{"formula": "Th-Ir-Bi compound ThIrBi", "sg": "F4̄3m", "case": "(110) slab, 4.8 Å film", "xc": "HISS", "ionization potential [eV]": 3.71}
{"formula": "GeSb₂Te₄", "sg": "R3m", "case": "nanosheet, 2 layers", "xc": "DFT (r2SCAN)", "remark": "doubtful", "ionization potential [eV]": 5.19}
{"formula": "magnesium vanadium iodide (Mg₂VI₆)", "sg": "P3̄1m", "case": "nanosheet, 2 layers", "xc": "HSE06+D3", "ionization potential [eV]": 6.46}
{"formula": "lead aluminum titanium oxide (PbAl₂TiO₆)", "sg": "C2/c", "case": "(001) slab, 11.1 Å film", "xc": "DFT (r2SCAN)", "ionization potential [eV]": 6.29}
{"formula": "potassium lithium copper bromide (KLiCu₂Br₄)", "sg": "I222", "case": "(001) slab, 4.2 Å film", "xc": "HSE12s", "ionization potential [eV]": 6.73}
{"formula": "iron chromium selenide (FeCr₂Se₄)", "sg": "C2/m", "case": "(010) slab, 9.0 Å film", "xc": "HSE12", "ionization potential [eV]": 5.71}
{"formula": "KMnO4", "sg": "Pnma", "case": "(001) surface, 3.7 Å film", "xc": "hybrid DFT (HSE06)", "ionization potential [eV]": 8.51}
{"formula": "ZnTeMoO6", "sg": "P21212", "case": "sheet, 2 layers", "xc": "HSE06+D3", "ionization potential [eV]": 8.72}
{"formula": "Si", "sg": "Ia-3", "case": "(110) surface, 9.3 Å film, hydrogen-capped", "xc": "hybrid DFT (HSE06)", "ionization potential [eV]": 4.84}
{"formula": "GeSi₈C (112̄0) surface", "sg": "R3m", "case": "3.7 Å film", "xc": "optB88-vdW", "ionization potential [eV]": 5.20}
{"formula": "lithium indium sulfide (LiInS₂)", "sg": "Pna2₁", "case": "(100) slab, 13.8 Å film", "xc": "r2SCAN+D3(BJ)-ATM", "ionization potential [eV]": 6.16}
{"formula": "CdHgZnS3", "sg": "P21", "case": "(100) surface, 18.1 Å film", "xc": "hybrid DFT (HSE06)", "ionization potential [eV]": 6.43}
{"formula": "cesium yttrium cadmium bromide (CsYCdBr₆)", "sg": "P312", "case": "(112̄0) slab, 10.7 Å film", "xc": "DFT-PBEsol", "ionization potential [eV]": 6.81}
{"formula": "gallium aluminum arsenide (GaAl₂As₃)", "sg": "Pmn2₁", "case": "(010) slab, 12.1 Å film", "xc": "optB88-vdW", "ionization potential [eV]": 5.28}
{"formula": "Ag2ClBr", "sg": "Fmm2", "case": "(010) surface, 17.7 Å film", "xc": "PBEsol+D3(BJ)", "ionization potential [eV]": 6.02}
{"formula": "BaSrCdPBi (100) surface", "sg": "Cmc2₁", "case": "6.9 Å film", "xc": "DFT (r2SCAN)", "ionization potential [eV]": 3.54}